gaseous Co(SiH3)(CO)3, name: tricarbonyl(silyl)cobalt by G0W0@ωB97X-D3(BJ)//ωB97X-D3(BJ) (remark: not checked against measurements) -> EB of occupied level 13 (numbered from the HOMO, degenerate levels grouped) 18.9 eV, EB of occupied level 14 (numbered from the HOMO, degenerate levels grouped) 19.5 eV, EB of occupied level 15 (numbered from the HOMO, degenerate levels grouped) 34.8 eV
gaseous WF5(OEt), name: ethoxopentafluorotungsten by G0W0@ωB97X-D3(BJ)//ωB97X-D3(BJ) (remark: not checked against measurements) -> EB of occupied level 13 (numbered from the HOMO, degenerate levels grouped) 17.6 eV, EB of occupied level 14 (numbered from the HOMO, degenerate levels grouped) 18.0 eV, EB of occupied level 15 (numbered from the HOMO, degenerate levels grouped) 18.4 eV, EB of occupied level 16 (numbered from the HOMO, degenerate levels grouped) 18.6 eV, EB of occupied level 17 (numbered from the HOMO, degenerate levels grouped) 21.9 eV, EB of occupied level 18 (numbered from the HOMO, degenerate levels grouped) 25.3 eV
gaseous RhCp(CNMe), name: (cyclopentadienyl)(methyl isocyanide)rhodium by G0W0@ωB97X-D3(BJ)//ωB97X-D3(BJ) (remark: not checked against measurements; a ground state's spin is unsure) -> EB of occupied level 13 (numbered from the HOMO, degenerate levels grouped) 12.9 eV, EB of occupied level 14 (numbered from the HOMO, degenerate levels grouped) 13.3 eV, EB of occupied level 15 (numbered from the HOMO, degenerate levels grouped) 14.1 eV, EB of occupied level 16 (numbered from the HOMO, degenerate levels grouped) 14.4 eV, EB of occupied level 17 (numbered from the HOMO, degenerate levels grouped) 16.4 eV, EB of occupied level 18 (numbered from the HOMO, degenerate levels grouped) 17.0 eV
gaseous IO2, name: iodine dioxide by G0W0@ωB97X-D3(BJ)//ωB97X-D3(BJ) (remark: not checked against measurements) -> EB of occupied level 13 (numbered from the HOMO, degenerate levels grouped) 29.7 eV, EB of occupied level 14 (numbered from the HOMO, degenerate levels grouped) 31.3 eV
gaseous B(vinyl)2, name: divinylboron by G0W0@ωB97X-D3(BJ)//ωB97X-D3(BJ) (remark: not checked against measurements) -> EB of occupied level 13 (numbered from the HOMO, degenerate levels grouped) 20.0 eV, EB of occupied level 14 (numbered from the HOMO, degenerate levels grouped) 24.2 eV
gaseous Zr(NH2)(NMe2), name: amido(dimethylamido)zirconium by G0W0@ωB97X-D3(BJ)//ωB97X-D3(BJ) (remark: not checked against measurements; a ground state's spin is unsure; spin-contaminated) -> EB of occupied level 13 (numbered from the HOMO, degenerate levels grouped) 23.0 eV, EB of occupied level 14 (numbered from the HOMO, degenerate levels grouped) 25.3 eV, EB of occupied level 15 (numbered from the HOMO, degenerate levels grouped) 27.1 eV, EB of occupied level 16 (numbered from the HOMO, degenerate levels grouped) 36.0 eV
gaseous LaCl2(OiPr), name: dichloro(isopropoxo)lanthanum by G0W0@ωB97X-D3(BJ)//ωB97X-D3(BJ) (remark: not checked against measurements) -> EB of occupied level 13 (numbered from the HOMO, degenerate levels grouped) 19.1 eV, EB of occupied level 14 (numbered from the HOMO, degenerate levels grouped) 22.6 eV, EB of occupied level 15 (numbered from the HOMO, degenerate levels grouped) 22.7 eV, EB of occupied level 16 (numbered from the HOMO, degenerate levels grouped) 23.6 eV, EB of occupied level 17 (numbered from the HOMO, degenerate levels grouped) 26.5 eV, EB of occupied level 18 (numbered from the HOMO, degenerate levels grouped) 26.7 eV
gaseous MnCl(CO), name: carbonylchloromanganese by G0W0@ωB97X-D3(BJ)//ωB97X-D3(BJ) (remark: not checked against measurements) -> EB of occupied level 13 (numbered from the HOMO, degenerate levels grouped) 16.0 eV, EB of occupied level 14 (numbered from the HOMO, degenerate levels grouped) 16.1 eV, EB of occupied level 15 (numbered from the HOMO, degenerate levels grouped) 16.3 eV, EB of occupied level 16 (numbered from the HOMO, degenerate levels grouped) 19.3 eV, EB of occupied level 17 (numbered from the HOMO, degenerate levels grouped) 23.6 eV, EB of occupied level 18 (numbered from the HOMO, degenerate levels grouped) 34.8 eV